DFT results

| compound | symmetry | method | result |
|---|---|---|---|
| Ta6AlSn | Pm-3, #200 | r2SCAN meta-GGA | E_form -0.11 eV per atom |
| Sc2MoRh5B2 | P4/mbm | r2SCAN meta-GGA | interband imaginary permittivity ε″ at 0.5 eV 52; interband imaginary permittivity ε″ at 0.75 eV 37; interband imaginary permittivity ε″ at 1 eV 25; interband imaginary permittivity ε″ at 1.25 eV 21; interband imaginary permittivity ε″ at 1.5 eV 20; interband imaginary permittivity ε″ at 2 eV 20 |